At the r2SCAN meta-GGA level, neutral interstitial F (F_i) in Rb2MgCdF6 (Fm-3m) (30 atoms per supercell) shows a total magnetization of the cell of 1 Bohr magnetons and a largest local magnetic moment (spin contribution) of 0.477 Bohr magnetons.